Computed values

r2SCAN+rVV10 predicts that CaSnAsBr₃ in #156 has a formation energy of -1.3 eV/atom.
r2SCAN+rVV10 predicts that TlI₅ in #2 has a formation energy of -0.2 eV/atom.